Simulation summary

Q: What does DFT-LDA give for CdHgMg4S6 [P3m1, no. 156]?
A: The directionally averaged hole effective mass (harmonic mean) is 0.426 m_0.

Task: estimate the M05 result for Al3BSb4 [Pmm2, no. 25].
Answer: theoretical energy band gap 1.51 eV

Task: estimate the DFT-LDA result for CrB-type ScSi [Cmcm] (-1% uniaxial strain along [010]).
Answer: minimum optical phonon frequency ω_min at the Γ point (imaginary modes negative) 193.0 1/cm

Task: estimate the r²SCAN result for Hg3S2Se [R3m].
Answer: minimum optical phonon frequency ω_min at the Γ point (imaginary modes negative) 14.77 1/cm

Q: What does GGA-PBEsol give for Ca2PdIn [P4/mmm, no. 123]?
A: The stiffness matrix element C13 is 42.45 GPa, the stiffness matrix element C33 is 54.09 GPa, the stiffness matrix element C44 is 30.16 GPa, the isotropic Poisson ratio (VRH) is 0.306, the polycrystalline longitudinal sound velocity is 3.836 km/s and the S-wave velocity of the polycrystalline material is 2.027 km/s.

Q: What does HSE give for Mg2LaPd2 [I4/mmm, no. 139]?
A: The theoretical energy band gap is 0.00 eV.

Q: What does PET-OMAD-S (machine-learned potential) give for Na3Ir3SeS5 [Cm, no. 8]?
A: The S-wave velocity of the polycrystalline material is 2.310 km/s and the Debye temperature Θ_D from the average sound velocity is 292.7 K.

Q: What does DD-RSH-CAM give for Li3WO3F3 [R3, no. 146]?
A: The theoretical energy band gap is 8.80 eV.

Task: estimate the vdW-DF-cx result for Sc3In2Al2N7 [R-3m] (-1% biaxial strain in the (0001) plane).
Answer: theoretical minimum direct band gap 1.094 eV

Q: What does r²SCAN give for TiPdGe [P-6m2, no. 187]?
A: The N(E) within ~0.2 eV of E_F is 0.441 states/eV per atom, the average Fermi velocity is 4.093 10⁵ m/s, the Drude plasma energy ħω_p averaged over directions is 3.763 eV, the basal-plane Drude plasma energy ħω_p is 2.710 eV, the bare c-axis plasma frequency ω_p,c is 5.271 eV and the orientation-averaged ρλ product is 17.28 10⁻¹⁶ Ω m².

Task: estimate the GGA-PBEsol result for ordered Sn0.2Ge0.7Si0.1 [Imm2, no. 44].
Answer: theoretical energy band gap 0.00 eV

Q: What does BLYP give for Hg3SeTe2 [I-4m2, no. 119] (uniaxial strain ε = -2.25% along [100])?
A: The average volume per atom is 37.6 Å3/atom.

Q: What does r²SCAN give for AgCd2InS4 [I-42m, no. 121]?
A: The electron effective mass is 0.14 m_0.

Task: estimate the MACE-MPA-0 (machine-learned potential) result for lithium indate (LiInO2) [I-42d, no. 122].
Answer: stiffness matrix element C44 43.21 GPa and isotropic Poisson ratio (VRH) 0.329

Q: What does HSE give for MgCd2HgS4 [Pm, no. 6] (uniaxial ε_[001] = +2.4%, ε_⊥ = 0)?
A: The theoretical energy band gap is 2.04 eV.

Task: estimate the GGA-PBEsol result for Zn4Sn3GeN8 [P1, no. 1].
Answer: average volume per atom 12.8 Å3/atom

Q: What does PET-OMAD-S (machine-learned potential) give for rocksalt magnesium selenide [Fm-3m, no. 225] (+5.4% shear deformation between [110] and [001]) (remark: without LO-TO splitting)?
A: The top zone-centre optical mode is 190 1/cm.

Task: estimate the mBEEF result for Sn3CdSSe3 [R3m].
Answer: theoretical minimum direct band gap 0.757 eV

Q: What does PBEsol+SOC give for diruthenium trisilicide (Ru2Si3) [I4/mmm, no. 139] (at the lattice parameters of Ru2Al3)?
A: The N(E) within ~0.2 eV of E_F is 0.871 states/eV per atom.

Task: estimate the GGA-PBEsol result for BaAg2Al3 [P6/mmm] (remark: without LO-TO splitting).
Answer: top zone-centre optical mode 300 1/cm

Q: What does GGA-PBEsol give for Au2CdI4 [I-42m, no. 121]?
A: The average volume per atom is 35.0 Å3/atom.

Q: What does r²SCAN give for ZnMoO4 [I41/a]?
A: The directionally averaged hole effective mass (harmonic mean) is 3.014 m_0 and the maximum zone-centre vibrational frequency of the computational cell is 870.8 1/cm.

Task: estimate the GGA-PBEsol result for CdAlSiN3 [P21, no. 4].
Answer: minimum optical phonon frequency ω_min at the Γ point (imaginary modes negative) 110.7 1/cm

Q: What does WC give for Y8Si5C [I-4, no. 82] (biaxially strained by +1.2% in the (001) plane)?
A: The N(E) within ~0.4 eV of E_F is 0.425 states/eV per atom.

Q: What does PBEsol+DMFT give for NbCrN [P4/nmm] (+1.5% shear strain between [100] and [001])?
A: The largest local d moment surviving at long times in the paramagnet is 0.129 Bohr magnetons, the largest unscreened (instantaneous) d-shell local moment is 1.918 Bohr magnetons and the quasiparticle mass renormalisation is 1.227.

Q: What does r²SCAN give for HgSnSTe [C2/m, no. 12]?
A: The ρ is 7.403 g cm⁻³, the mean NN distance is 2.867 Å, the a is 13.78 Å, the unit-cell parameter b is 4.171 Å, the lattice parameter c is 7.519 Å and the interaxial angle β in the conventional cell is 96.16 deg.

Task: estimate the r²SCAN result for FrRbAg2Te2 [P-3m1] (at 3 GPa).
Answer: average volume per atom 33.2 Å3/atom

Task: estimate the DFT-LDA result for InGeS [R-3m, no. 166].
Answer: minimum optical phonon frequency ω_min at the Γ point (imaginary modes negative) 43.89 1/cm

Q: What does GGA-PBEsol give for HfRu4Zn2Ge [P4/mmm]?
A: The room-temperature resistivity is 21.2 micro-ohm cm.

Q: What does LC-ωPBE give for Cu2CdGeS3Se [Cm, no. 8]?
A: The theoretical energy band gap is 6.22 eV.

Task: estimate the r²SCAN result for AgCuMgSnTe4 [I-4, no. 82] (uniaxial ε_[001] = +2%, ε_⊥ = 0).
Answer: minimum optical phonon frequency ω_min at the Γ point (imaginary modes negative) 40.18 1/cm

Q: What does r²SCAN give for TiWGeSi3 [C2, no. 5]?
A: The ρ is 7.608 g cm⁻³, the mean NN distance is 2.514 Å, the a is 4.718 Å, the unit-cell parameter b is 8.424 Å, the lattice parameter c is 4.870 Å and the interaxial angle β in the conventional cell is 118.8 deg.